Simulation summary

a-InGaZnO (In:Ga:Zn = 1:1:2), O atom (bonded to 1 In and 3 Zn; 3.50 Å from the defect) at interstitial H (charge -1; as a hydroxyl; nearest metals Ga at 2.4 Å, In at 2.7 Å, In at 2.8 Å, Zn at 3.0 Å and In at 3.0 Å) by DFT (r2SCAN) (remark: not checked against measurements; a learned potential made the glass; it may ionize in a larger cell; metals trap two of the electrons, and in HSE06 such forms are almost never as stable as charge +1; includes a lasting rearrangement of the glass; without the cell's charged background, about 0.2 eV higher per unit of positive charge; with the core hole its sign may differ) -> initial-state contribution to the O 1s binding energy shift from the average over O atoms in the defect-free film 0.47 eV, initial-state O 1s core-level shift (CLS) from the same atom's binding energy in the pristine structure 0.10 eV
non-crystalline InGaZnO4, O atom (bonded to 3 Ga; 3.18 Å from the defect) at interstitial H (charge -1; as a hydroxyl; nearest metals Ga at 2.4 Å, Ga at 2.6 Å, Zn at 2.9 Å, In at 2.9 Å and Zn at 3.0 Å) by DFT (r2SCAN) (remark: not checked against measurements; a learned potential made the glass; it may ionize in a larger cell; metals trap two of the electrons, and in HSE06 such forms are almost never as stable as charge +1; includes a lasting rearrangement of the glass; without the cell's charged background, about 0.2 eV higher per unit of positive charge; with the core hole its sign may differ) -> initial-state contribution to the O 1s binding energy shift from the average over O atoms in the defect-free film 0.23 eV, initial-state O 1s core-level shift (CLS) from the same atom's binding energy in the pristine structure 0.15 eV
a-InGaZnO (In:Ga:Zn = 3:2:1), O atom (bonded to 4 In; 3.84 Å from the defect) at interstitial H (charge -1; as H on metal; nearest metals In at 1.7 Å, Zn at 2.8 Å, In at 3.1 Å, Ga at 3.2 Å and Ga at 3.2 Å) by DFT (r2SCAN) (remark: not checked against measurements; a learned potential made the glass; usually not the lowest form at this charge; without the cell's charged background, about 0.2 eV higher per unit of positive charge; with the core hole its sign may differ) -> initial-state contribution to the O 1s binding energy shift from the average over O atoms in the defect-free film -0.56 eV, initial-state O 1s core-level shift (CLS) from the same atom's binding energy in the pristine structure -0.10 eV
a-InGaZnO (In:Ga:Zn = 3:1:1), O atom (bonded to 3 In and 1 Zn; 2.93 Å from the defect) at an O vacancy holding one H (charge -1; as H on metal; the missing O was bonded to 2 In and 1 Ga; nearest metals Ga at 1.9 Å, In at 2.2 Å, In at 2.5 Å, In at 3.5 Å and In at 3.7 Å) by DFT (r2SCAN) (remark: not checked against measurements; a learned potential made the glass; it may ionize in a larger cell; metals trap two of the electrons, and in HSE06 such forms are almost never as stable as charge +1; without the cell's charged background, about 0.2 eV higher per unit of positive charge; with the core hole its sign may differ) -> initial-state contribution to the O 1s binding energy shift from the average over O atoms in the defect-free film -0.50 eV, initial-state O 1s core-level shift (CLS) from the same atom's binding energy in the pristine structure -0.09 eV
amorphous Ga2O3, O atom (bonded to 3 Ga; 2.53 Å from the defect) at an O vacancy (charge +2; the missing O was bonded to 3 Ga; nearest metals Ga at 2.4 Å, Ga at 2.5 Å, Ga at 2.6 Å, Ga at 3.5 Å and Ga at 3.5 Å) by DFT (r2SCAN) (remark: not checked against measurements; a learned potential made the glass; includes a lasting rearrangement of the glass; without the cell's charged background, about 0.2 eV higher per unit of positive charge; with the core hole its sign may differ) -> initial-state contribution to the O 1s binding energy shift from the average over O atoms in the defect-free film 0.48 eV, initial-state O 1s core-level shift (CLS) from the same atom's binding energy in the pristine structure 0.39 eV
amorphous InZnO_x (In/Zn = 1/3), O atom (bonded to 2 In and 2 Zn; 3.73 Å from the defect) at an O vacancy holding two H (charge +2; as one H on metal and a hydroxyl; the missing O was bonded to 1 In and 3 Zn; nearest metals Zn at 1.9 Å, Zn at 1.9 Å, In at 2.4 Å, Zn at 2.5 Å and Zn at 3.0 Å) by DFT (r2SCAN) (remark: not checked against measurements; a learned potential made the glass; without the cell's charged background, about 0.2 eV higher per unit of positive charge; with the core hole its sign may differ) -> initial-state contribution to the O 1s binding energy shift from the average over O atoms in the defect-free film 0.26 eV, initial-state O 1s core-level shift (CLS) from the same atom's binding energy in the pristine structure 0.20 eV
amorphous In-Ga-Zn oxide (In:Ga:Zn = 2:2:1), O atom (bonded to 1 In and 2 Ga; 3.14 Å from the defect) at interstitial H (charge +1; as a hydroxyl; nearest metals Zn at 2.4 Å, In at 2.4 Å, Zn at 2.6 Å, Ga at 2.7 Å and Zn at 2.9 Å) by DFT (r2SCAN) (remark: not checked against measurements; a learned potential made the glass; without the cell's charged background, about 0.2 eV higher per unit of positive charge; with the core hole its sign may differ) -> initial-state contribution to the O 1s binding energy shift from the average over O atoms in the defect-free film 0.39 eV, initial-state O 1s core-level shift (CLS) from the same atom's binding energy in the pristine structure 0.17 eV
amorphous In-Ga-Zn oxide (In:Ga:Zn = 4:2:3), O atom (bonded to 2 In and 2 Zn; 3.75 Å from the defect) at interstitial H (charge -1; as a hydroxyl; nearest metals Ga at 2.4 Å, Zn at 2.5 Å, Ga at 2.8 Å, Ga at 2.9 Å and In at 3.0 Å) by DFT (r2SCAN) (remark: not checked against measurements; a learned potential made the glass; it may ionize in a larger cell; metals trap two of the electrons, and in HSE06 such forms are almost never as stable as charge +1; includes a lasting rearrangement of the glass; without the cell's charged background, about 0.2 eV higher per unit of positive charge; with the core hole its sign may differ) -> initial-state contribution to the O 1s binding energy shift from the average over O atoms in the defect-free film -0.29 eV, initial-state O 1s core-level shift (CLS) from the same atom's binding energy in the pristine structure 0.07 eV
amorphous GaZnO_x (Ga/Zn = 1/1), O atom (of a hydroxyl; neighbours Ga at 1.93 Å (which has 5 O), Zn at 2.05 Å (5 O); H at 0.988 Å; 0.99 Å from the defect) at interstitial H (charge -1; as a hydroxyl; nearest metals Ga at 2.4 Å, Ga at 2.5 Å, Zn at 2.5 Å, Ga at 2.7 Å and Ga at 2.9 Å) by DFT (r2SCAN) (remark: not checked against measurements; a learned potential made the glass; metals trap two of the electrons, and in HSE06 such forms are almost never as stable as charge +1; includes a lasting rearrangement of the glass; without the cell's charged background, about 0.2 eV higher per unit of positive charge; with the core hole its sign may differ) -> initial-state contribution to the O 1s binding energy shift from the average over O atoms in the defect-free film 0.48 eV, initial-state O 1s core-level shift (CLS) from the same atom's binding energy in the pristine structure 0.88 eV
a-InGaZnO (In:Ga:Zn = 1:3:6), O atom (bonded to 2 In and 1 Zn; 2.99 Å from the defect) at an O vacancy holding two H (charge 0; as two H on metals; the missing O was bonded to 1 Ga and 3 Zn; nearest metals Zn at 2.0 Å, Zn at 2.1 Å, Ga at 2.6 Å, Zn at 2.8 Å and Zn at 3.3 Å) by DFT (r2SCAN) (remark: not checked against measurements; a learned potential made the glass; with the core hole its sign may differ) -> initial-state contribution to the O 1s binding energy shift from the average over O atoms in the defect-free film -0.55 eV, initial-state O 1s core-level shift (CLS) from the same atom's binding energy in the pristine structure -0.34 eV
a-InGaZnO (In:Ga:Zn = 5:1:6), O atom (bonded to 2 In, 1 Ga and 1 Zn; 2.90 Å from the defect) at an O vacancy holding two H (charge 0; as two H on metals; the missing O was bonded to 3 In; nearest metals In at 2.0 Å, In at 2.4 Å, In at 2.5 Å, In at 2.6 Å and In at 3.1 Å) by DFT (r2SCAN) (remark: not checked against measurements; a learned potential made the glass; includes a lasting rearrangement of the glass; with the core hole its sign may differ) -> initial-state contribution to the O 1s binding energy shift from the average over O atoms in the defect-free film 0.46 eV, initial-state O 1s core-level shift (CLS) from the same atom's binding energy in the pristine structure 0.09 eV
Ti3AlC(001)/a-HfO2/Ti3AlC(001) stack, model's only O atom bonded to two Hf, one Al and one Ti in the amorphous HfO2 in a stack by PBEsol on r2SCAN geometries (remark: atoms' shifts narrowly missed their lab check; one small model of the interface; the stack's own moments are left out; the shift's zero is unsure by a few tenths of an eV) -> initial-state O 1s binding-energy shift (relative to the mean line 3 to 5.5 Å from the metal in the amorphous HfO2) 0.16 eV